Computed values

1. rock-salt SrO with 4 Ba for Sr in 16 formula units, one quasi-random cell, stress-free, space group P1: r2SCAN+rVV10 (remark: not checked against measurements) O character of the VBM 0.85, Ba character of the VBM 0.13, normalised weight w_Sr at the conduction band edge 0.74, normalised weight w_Ba at the conduction band edge 0.24
2. anatase TiO2 supercell of 16 formula units with 2 Y and 1 Mo substituting for Ti, relaxed to zero stress, lowest-energy configuration sampled, SG P1: r2SCAN+rVV10 (remark: not checked against measurements) O character of the VBM 0.95, normalised weight w_Mo at the conduction band edge 0.41, normalised weight w_Ti at the conduction band edge 0.40, normalised weight w_O at the conduction band edge 0.16